compound; system; functional; remark; transition-state energy (relative to the separated reactants) [eV]
bare TiN(100); "reaction [C6H5O]* + MoCl5 → Cl* + [C6H5O]MoCl4 at a full inhibitor layer of phenol (bound by phenol → C6H5O* + ½ H2; 5.6 per nm²), 1.78 nm² cell"; optB88-vdW//r2SCAN+rVV10; "not checked against measurements; from a constrained structure, not a true saddle"; 5.12